DFT results

With HSE06 ΔSCF, we obtain for a Si atom (bonded to 2 O at 1.62 to 1.64 Å and 2 Si at 2.31 to 2.42 Å; 0.1 Å into the amorphous SiO2 from the interface) in a stack of SiO2 film on the Si(001) substrate in model 2 (remark: atoms' shifts narrowly missed their lab check; one small model of the interface; the frozen core made Si's shifts 12% too large in test molecules; includes this model's interface dipole) a silicon 2p binding energy minus its average over the interior of the Si layer of 1.83 eV.

With r2SCAN ΔSCF, we obtain for a sodium interstitial adjacent to a substitutional aluminum dopant in Si-I (charge 0, atom: Si with 3 Si at 2.34 to 2.41 Å, 1 Al at 2.50 Å and 1 Na at 2.77 Å, 2.5 Å from the defect) (remark: such values missed their lab check; one k-point can split like atoms by about 0.3 eV; the frozen core may make Si's shifts 10 to 20% too large) a Si 2p XPS chemical shift relative to the defect-free host of -0.42 eV, an initial-state Si 2p binding-energy shift with respect to the pristine crystal of -0.41 eV and a final-state contribution to the Si 2p core-level shift relative to the perfect crystal of -0.01 eV.

Calculations on a carbon interstitial in α-quartz SiO2 [P3221] (charge -2, atom: Si with 3 O at 1.64 to 1.67 Å and 1 C at 1.75 Å, 1.8 Å from the defect) with r2SCAN ΔSCF (remark: such values missed their lab check; the frozen core may make Si's shifts 10 to 20% too large) yield a Si 2p XPS chemical shift relative to the defect-free host of -3.38 eV, an initial-state Si 2p binding-energy shift with respect to the pristine crystal of -2.90 eV and a final-state contribution to the Si 2p core-level shift relative to the perfect crystal of -0.48 eV.

With HSE06 ΔSCF on r2SCAN geometries, we obtain for fluorine incorporated on the oxygen sublattice adjacent to fluorine incorporated on the oxygen sublattice in sinoite (Si2N2O) (charge 0, atom: Si with 1 F at 1.75 Å, 3 N at 1.78 to 1.99 Å and 1 Si at 2.45 Å, 1.2 Å from the defect) (remark: such values missed their lab check; the frozen core may make Si's shifts 10 to 20% too large) a Si 2p XPS chemical shift relative to the defect-free host of -0.48 eV.

Calculations on a vacant nitrogen site adjacent to antisite silicon on the nitrogen sublattice in beta-Si3N4 (charge +2, on the N site with 3 Si at 1.73 to 1.74 Å and the N site with 3 Si at 1.73 Å, atom: Si with 1 N at 1.91 Å and 3 Si at 2.18 to 2.19 Å, part of the defect) with HSE06 ΔSCF on r2SCAN geometries (remark: such values missed their lab check; the frozen core may make Si's shifts 10 to 20% too large) yield a Si 2p XPS chemical shift relative to the defect-free host of -2.01 eV.

Calculations on a Si atom (bonded to 4 O at 1.60 to 1.63 Å; 7.6 Å into the amorphous HfSiO4 from the interface) in a stack of HfSiO4/Si(001) interface with PBEsol ΔSCF on HSE06 geometries (remark: atoms' shifts narrowly missed their lab check; one small model of the interface; the frozen core made Si's shifts 12% too large in test molecules; includes this model's interface dipole) yield a silicon 2p binding energy minus its average over the interior of the Si layer of 2.91 eV, a Si 2p binding-energy shift in the initial-state approximation, referenced to the mean line inside the silicon of 0.85 eV and a final-state (relaxation) component of the Si 2p chemical shift referenced to the mean peak position inside the silicon of 2.06 eV.

With r2SCAN ΔSCF, we obtain for 4H-SiC [P63mc] (4H polytype, atom: Si with 4 C at 1.89 to 1.90 Å) (remark: such values missed their lab check) a Si 2p core-level binding energy shift relative to the average over Si sites in the perfect crystal of 0.02 eV.

Calculations on a Si atom (bonded to 4 N at 1.72 to 1.94 Å; 0.0 Å from the defect's centre; 0.6 Å into the amorphous Si3N4 from the interface at the N face (000-1) of Al0.25Ga0.75N) at a Si dangling bond (backed by three N) (charge +1; 0.6 Å into the amorphous Si3N4 from the interface at the N face (000-1) of Al0.25Ga0.75N) in a stack of Si3N4 on polar-face Al0.25Ga0.75N with r2SCAN ΔSCF on HSE06 geometries (remark: atoms' shifts narrowly missed their lab check; one small model of the interface; the frozen core made Si's shifts 12% too large in test molecules) yield a Si 2p core-level shift (CLS) referenced to the same atom in the defect-free cell of 0.99 eV.